First-principles data

TaRuBa$_{2}$O$_{6}$ [Fm$\bar{3}$m, cubic] by revPBE → theoretical band gap 0.0 eV
AlCuNiCo [I$\bar{4}$m2, tetragonal] by SevenNet-l3i5 (machine-learned potential) → C44 98.75 GPa, Poisson's ratio (Hill) 0.354, longitudinal sound speed in the polycrystalline material 6.128 km s⁻¹, polycrystalline shear wave velocity 2.916 km s⁻¹, Debye temperature from elastic constants 431.8 K
strontium aluminum niobate [P4/mmm, tetragonal] by HSE06 → theoretical band gap 1.6 eV
chalcopyrite zinc tin phosphide [I$\bar{4}$2d, tetragonal], +2.4% biaxial strain parallel to (100), zero out-of-plane strain by GGA-PBEsol → harmonic mean of the directional hole effective masses 0.108 mₑ, strain energy 12.07 meV/atom, average in-plane stress (σ$_{xx}$ + σ$_{yy}$)/2 (tensile > 0) 3.537 GPa
Mo [Im-3m], -0.75% biaxial strain in the (001) plane by optB88-vdW → density of states N(E) averaged over approximately E$_{F}$ ± 0.2 eV 0.637 states/eV per atom, average electron speed at the Fermi level 8.050 10⁵ m/s
In3P2As [I-4m2], +0.8% biaxial strain in the (100) plane by HSE06 → theoretical smallest valence-to-conduction band gap at the same k-point 0.926 eV
aluminum tantalate [Cmmm, orthorhombic], (100) in-plane biaxial strain of -1% by GGA-PBE → longest center-to-vertex distance in the Al coordination polyhedron 1.941 Å, lattice strain Δd/d$_{0}$ of the (100) planes 0.195 %
indium(I) bromide, 2D sheet by LDA → lowest zone-centre optic mode frequency (negative when imaginary) 30.41 cm⁻¹
ilmenite-type magnesium titanate, at p = 2.5 GPa by LDA (remark: doubtful) → electron band mass 3.47 mₑ
Chevrel-phase Mo$_{6}$LiSe$_{8}$, uniaxial strain ∥ [1$\bar{1}$00]: +2% by GGA-PBEsol → theoretical band gap 0.0 eV; vs expt.: unstrained Mo6LiSe8 (R-3): band gap 0 eV (a metal, no gap)
GeSiO$_{4}$ [Cmmm, orthorhombic], at the lattice parameters of SnSiO$_{4}$ by PBE+U → harmonic mean of the directional hole effective masses 1.493 mₑ
TaOS [Pmn2$_{1}$, orthorhombic], at p = 6 GPa by LDA → mean atomic volume 14 Å³ per atom